According to GFN1-xTB (tight binding), ordered WSe₁.₇₅Te₀.₂₅ [Cm] has an incompressibility of 61 GPa. According to WC, ordered Hf₀.₅Ti₀.₅C [P4/mmm] has a DOS within ~0.2 eV of EF of 0.153 states/eV per atom and a mean magnitude of the group velocity on the Fermi surface of 5.255 10⁵ m/s. At the PBE+SOC level, AuCu3-type ScIn3 [Pm-3m] shows a DOS within ~0.2 eV of EF of 0.514 states/eV per atom. At the PBE+U level, Li₂VP₂O₈ [Cc] shows a mean atomic volume of 12.8 Å3/atom. According to PBE+D3(BJ), SnSSe [P2₁/m] (+1.6% (100) biaxial strain) has a total energy per atom referenced to zero strain of 4.536 meV per atom and an average in-plane stress (tensile positive) of 1.866 GPa. According to r2SCAN, ZnCu₂ [I4/mmm] has a DOS within ~0.2 eV of EF of 0.280 states/eV per atom and a mean magnitude of the group velocity on the Fermi surface of 11.46 10⁵ m/s. At the PBE level, ScB₂N₃ [Cm] (+1% (001) biaxial strain) shows a maximum first-shell Sc–neighbour separation r_max of 2.119 Å and a strain perpendicular to the (001) plane of -0.475 %. According to PBE, ordered ZnS₀.₅Se₀.₅ [P-4m2] (+1.5% (110) biaxial strain) has a minimum optical phonon frequency ω_min at the Γ point (imaginary modes negative) of 77.88 cm^-1, an ε∞ (isotropic average) of 6.654 and a mean long-wavelength refractive index of 2.579.